DFT results

H-transfer step from adsorbed C2H6 to the Cu(111) surface, C2H6* → C2H5* + H* by rev-vdW-DF2 → C-H distance in the transition state (breaking bond) 1.80 Å, magnitude of the transition state's imaginary frequency (rigid slab) 745 cm-1, net Bader charge on the adsorbate in the transition state -0.18 e, zero-point correction to the forward barrier -0.16 eV